Simulation summary

r²SCAN run on VNiGe (Pnma) finished: magnitude of the Ni quadrupole coupling constant = 4.59 MHz, frequency of the uppermost Ni NQR line = 2.48 MHz, zz component of the Ge electric-field-gradient tensor in its principal axis system = -2.87 ×10²¹ V/m², EFG asymmetry parameter η at the Ge site = 0.66, magnitude of the Ge quadrupole coupling constant = 13.6 MHz, frequency of the uppermost Ge NQR line = 2.19 MHz
r2SCAN+U+rVV10 run on NH4FeBr3 (P1, No. 1) finished: Bader volume averaged over N sites = 16.2 Å³, Bader volume averaged over H sites = 3.2 Å³, Bader volume averaged over Fe sites = 11.6 Å³, Bader volume averaged over Br sites = 35.7 Å³